First-principles data

| Compound | Symmetry | Method | Remark | Formation enthalpy [eV atom⁻¹] | observed |
|---|---|---|---|---|---|
| Sc4Cu5Ag | Amm2, #38 | MACE-MPA-0 (machine-learned potential) | - | -0.24 | - |
| alpha-ZrSi | Pnma | SG4 | doubtful: it includes the strain energy of another functional's geometry | -1.09 | formation enthalpy = -35.3 kcal/mol (B27, 298 K) |